DFT results

monoclinic intermetallic Mo3W3Pt2 [C2] by r2SCAN → crystal density 16.32 g/cm³, nearest-neighbor distance averaged over all atoms 2.676 Å, lattice constant a 5.382 Å, b 8.380 Å, unit cell dimension c 5.600 Å, lattice parameter β (conventional cell) 97.67 deg
tetragonal Cs2BaPtO4 (cesium barium platinum oxide) [I-4m2] by r2SCAN → frequency of the lowest Γ-point optical mode (negative values denote imaginary frequencies) -65.81 1/cm
monoclinic Sr5S4Se [C2/m] by r2SCAN → mh* (harmonic average over directions) 0.556 m_0, GH 33.92 GPa, Young's modulus (Voigt–Reuss–Hill average) 83.18 GPa, Poisson's ratio (Voigt–Reuss–Hill average) 0.226, vL (polycrystal) 5.024 km s⁻¹, vt (polycrystal) 2.989 km s⁻¹
cubic intermetallic IrGa2 [Fm-3m] by HSE06 → formation energy -0.48 eV atom⁻¹